DFT results

At the r2SCAN meta-GGA level, Mg₂FeTi₃N₆ (No. 12) shows a largest atomic moment of 3.55 μB and a lead of parallel spins over the best other order of -34 meV per magnetic atom. According to r2SCAN meta-GGA, KCuHfSe₃ (No. 62) has a density of 5.77 g/cm³, an energy above competing phases of -30 meV/atom and a cohesive energy of 4.42 eV/atom.